| Formula | System | Functional | Remark | Solution energy (taking up bixbyite Sm2O3 and giving off monoclinic HfO2) [eV per Sm] | Change on doping in the vacuum-level step (face near the dopants minus far face) [eV] |
|---|---|---|---|---|---|
| free-standing (-111) slab of monoclinic (P21/c) HfO2 with 6 cation layers | no surface passivation, Sm incorporated on Hf sites of the second cation layer from the top, 2 per 44 Å² cell along with 1 oxygen vacancy | LDA on r2SCAN+rVV10 geometries | not checked against measurements | 0.330 | 0.01 |